crystal & case & functional & remark & result \\
\hline
amorphous InGaZnO4 of low density (5.53 g/cm³) & O atom (bonded to 1 In, 1 Ga and 1 Zn; 3.06 Å from the defect) at an O vacancy (charge +2; the missing O was bonded to 2 In and 1 Zn; nearest metals Zn at 2.8 Å, In at 2.9 Å, Zn at 3.2 Å, In at 3.3 Å and Ga at 3.6 Å) & LAK on r2SCAN geometries & such values missed their lab check; a learned potential made the glass & ¹⁷O NMR quadrupolar coupling parameter C_Q 4.67 MHz \\
non-crystalline In–Ga–Zn oxide with [In]:[Ga]:[Zn] = 1:2:1 & O atom (of a hydroxyl; neighbours Ga at 1.86 Å (which has 5 O), In at 2.14 Å (6 O), In at 2.61 Å (4 O); H at 1.006 Å; 1.01 Å from the defect) at interstitial H (charge -1; as a hydroxyl; nearest metals Ga at 2.3 Å, In at 2.4 Å, Ga at 2.6 Å, Zn at 2.6 Å and In at 2.6 Å) & LAK on r2SCAN geometries & such values missed their lab check; a learned potential made the glass; metals trap two of the electrons, and in HSE06 such forms are almost never as stable as charge +1; includes a lasting rearrangement of the glass & ¹⁷O NMR quadrupolar coupling parameter C_Q 4.33 MHz; electric-field-gradient (EFG) asymmetry η 0.81 \\
amorphous In-Ga-Zn oxide (In:Ga:Zn = 1:3:6) & O atom (bonded to 1 Ga and 2 Zn; 3.03 Å from the defect) at an O vacancy holding one H (charge -1; as H on metal; the missing O was bonded to 1 Ga and 3 Zn; nearest metals Zn at 1.4 Å, Zn at 1.4 Å, Zn at 1.6 Å, Zn at 3.4 Å and Zn at 3.4 Å) & HSE06 on r2SCAN geometries & such values missed their lab check; a learned potential made the glass; metals trap two of the electrons, and in HSE06 such forms are almost never as stable as charge +1 & ¹⁷O NMR quadrupolar coupling parameter C_Q 5.50 MHz \\
a-InZnO (In:Zn = 1:3) & O atom (bonded to 1 In and 3 Zn; 2.94 Å from the defect) at an O vacancy holding one H (charge -1; as H on metal; the missing O was bonded to 3 In and 1 Zn; nearest metals In at 1.7 Å, Zn at 2.0 Å, Zn at 2.2 Å, Zn at 2.7 Å and Zn at 3.0 Å) & r²SCAN & such values missed their lab check; a learned potential made the glass; it may ionize in a larger cell; metals trap two of the electrons, and in HSE06 such forms are almost never as stable as charge +1 & ¹⁷O NMR quadrupolar coupling parameter C_Q 4.09 MHz; electric-field-gradient (EFG) asymmetry η 0.87 \\
non-crystalline In–Ga–Zn oxide with [In]:[Ga]:[Zn] = 1:4:1 & O atom (bonded to 2 Ga and 1 Zn at 1.81 to 1.92 Å), pristine, quenched model 2 & HSE06 on r2SCAN geometries & such values missed their lab check; a learned potential made the glass & ¹⁷O NMR quadrupolar coupling parameter C_Q 5.02 MHz \\
non-crystalline In–Ga–Zn oxide with [In]:[Ga]:[Zn] = 2:2:1 & O atom (bonded to 2 Ga and 2 Zn at 1.87 to 2.12 Å), pristine, quenched model 7 & HSE06 on r2SCAN geometries & such values missed their lab check; a learned potential made the glass; the sign means little, as η is near 1 & ¹⁷O NMR quadrupolar coupling parameter C_Q -3.28 MHz \\
a-InZnO (In:Zn = 1:2) & O atom (bonded to 3 In and 1 Zn; 2.74 Å from the defect) at an O vacancy (charge +2; the missing O was bonded to 3 In and 2 Zn; nearest metals Zn at 2.2 Å, In at 2.4 Å, In at 2.4 Å, Zn at 2.4 Å and In at 2.6 Å) & r²SCAN & such values missed their lab check; a learned potential made the glass & ¹⁷O NMR quadrupolar coupling parameter C_Q 1.55 MHz; electric-field-gradient (EFG) asymmetry η 0.52 \\
non-crystalline In–Ga–Zn oxide with [In]:[Ga]:[Zn] = 2:1:2 & O atom (bonded to 2 In and 1 Zn; 3.39 Å from the defect) at an O vacancy (charge +2; the missing O was bonded to 3 In; nearest metals In at 2.5 Å, In at 2.5 Å, In at 2.5 Å, In at 3.3 Å and Zn at 3.4 Å) & LAK on r2SCAN geometries & such values missed their lab check; a learned potential made the glass; includes a lasting rearrangement of the glass & ¹⁷O NMR quadrupolar coupling parameter C_Q -2.92 MHz \\
amorphous In-Zn oxide (In:Zn = 1:1) & O atom (bonded to 1 In and 3 Zn at 2.01 to 2.30 Å), defect-free, quenched sample 2 & HSE06 on r2SCAN geometries & such values missed their lab check; a learned potential made the glass & ¹⁷O NMR quadrupolar coupling parameter C_Q 3.24 MHz \\
a-InGaO (In:Ga = 3:1) & O atom (bonded to 1 In and 2 Ga; 3.39 Å from the defect) at an O vacancy (charge +2; the missing O was bonded to 1 In and 2 Ga; nearest metals Ga at 2.0 Å, Ga at 2.1 Å, In at 2.2 Å, Ga at 3.2 Å and In at 3.2 Å) & LAK on r2SCAN geometries & such values missed their lab check; a learned potential made the glass & ¹⁷O NMR quadrupolar coupling parameter C_Q 5.23 MHz \\
amorphous In-Ga-Zn oxide (In:Ga:Zn = 2:1:1) & O atom (bonded to 3 In and 1 Ga; 3.39 Å from the defect) at interstitial H (charge +1; as a hydroxyl; nearest metals In at 2.6 Å, Ga at 2.6 Å, In at 2.6 Å, Ga at 2.6 Å and In at 2.9 Å) & HSE06 on r2SCAN geometries & such values missed their lab check; a learned potential made the glass; includes a lasting rearrangement of the glass & ¹⁷O NMR quadrupolar coupling parameter C_Q 2.47 MHz \\
amorphous In-Ga-Zn oxide (In:Ga:Zn = 3:1:1) & O atom (bonded to 1 In and 2 Ga; 3.65 Å from the defect) at interstitial H (charge -1; as a hydroxyl; nearest metals Zn at 2.3 Å, Zn at 2.5 Å, In at 2.5 Å, In at 2.8 Å and Ga at 3.0 Å) & LAK on r2SCAN geometries & such values missed their lab check; a learned potential made the glass; metals trap two of the electrons, and in HSE06 such forms are almost never as stable as charge +1; includes a lasting rearrangement of the glass & ¹⁷O NMR quadrupolar coupling parameter C_Q 3.74 MHz \\
amorphous In-Ga-Zn oxide (In:Ga:Zn = 10:1:1) & O atom (bonded to 3 In and 1 Zn; 2.55 Å from the defect) at interstitial H (charge -1; as H on metal; nearest metals In at 1.9 Å, In at 1.9 Å, In at 2.4 Å, Zn at 2.7 Å and In at 3.0 Å) & r²SCAN & such values missed their lab check; a learned potential made the glass; usually not the lowest form at this charge & ¹⁷O NMR quadrupolar coupling parameter C_Q 2.15 MHz; electric-field-gradient (EFG) asymmetry η 0.64 \\
non-crystalline In–Ga–Zn oxide with [In]:[Ga]:[Zn] = 3:2:1 & O atom (bonded to 2 In and 1 Ga at 1.85 to 2.17 Å), pristine, quenched model 2 & r2SCAN with semicore states & such values missed their lab check; a learned potential made the glass & ¹⁷O NMR quadrupolar coupling parameter C_Q 5.12 MHz \\
amorphous In-Ga-Zn oxide (In:Ga:Zn = 1:1:2) & O atom (bonded to 2 In and 2 Zn; 3.41 Å from the defect) at an O vacancy (charge 0; the missing O was bonded to 2 In and 2 Zn; nearest metals Zn at 1.7 Å, In at 2.0 Å, In at 2.1 Å, Zn at 2.4 Å and In at 3.2 Å) & r²SCAN & such values missed their lab check; a learned potential made the glass & ¹⁷O NMR quadrupolar coupling parameter C_Q -3.36 MHz; electric-field-gradient (EFG) asymmetry η 0.14 \\
a-InGaO (In:Ga = 1:1) & O atom (bonded to 2 In and 1 Ga; 2.26 Å from the defect) at interstitial H (charge -1; as a hydroxyl; nearest metals Ga at 2.4 Å, In at 2.6 Å, Ga at 2.9 Å, Ga at 3.0 Å and Ga at 3.1 Å) & r²SCAN & such values missed their lab check; a learned potential made the glass; metals trap two of the electrons, and in HSE06 such forms are almost never as stable as charge +1; includes a lasting rearrangement of the glass & ¹⁷O NMR quadrupolar coupling parameter C_Q 4.53 MHz; electric-field-gradient (EFG) asymmetry η 0.50 \\
non-crystalline In–Ga–Zn oxide with [In]:[Ga]:[Zn] = 2:1:3 & O atom (bonded to 1 In and 3 Zn; 3.33 Å from the defect) at an O vacancy holding one H (charge +1; as H on metal; the missing O was bonded to 1 In and 2 Zn; nearest metals Zn at 2.0 Å, Zn at 2.2 Å, In at 2.5 Å, Zn at 3.0 Å and In at 3.1 Å) & HSE06 on r2SCAN geometries & such values missed their lab check; a learned potential made the glass & ¹⁷O NMR quadrupolar coupling parameter C_Q 2.00 MHz \\
non-crystalline In–Ga–Zn oxide with [In]:[Ga]:[Zn] = 1:3:2 & O atom (bonded to 1 Ga and 2 Zn at 1.80 to 1.94 Å) (the higher in coupling of 2 such), pristine, quenched model 4 & LAK on r2SCAN geometries & such values missed their lab check; a learned potential made the glass & ¹⁷O NMR quadrupolar coupling parameter C_Q 5.14 MHz \\
a-GaZnO (Ga:Zn = 1:5) & O atom (bonded to 1 Ga and 3 Zn; 3.84 Å from the defect) at interstitial H (charge -1; as a hydroxyl; nearest metals Zn at 2.4 Å, Zn at 2.4 Å, Zn at 2.4 Å, Ga at 2.9 Å and Zn at 2.9 Å) & r²SCAN & such values missed their lab check; a learned potential made the glass; metals trap two of the electrons, and in HSE06 such forms are almost never as stable as charge +1; the sign means little, as η is near 1 & ¹⁷O NMR quadrupolar coupling parameter C_Q -1.79 MHz; electric-field-gradient (EFG) asymmetry η 0.91 \\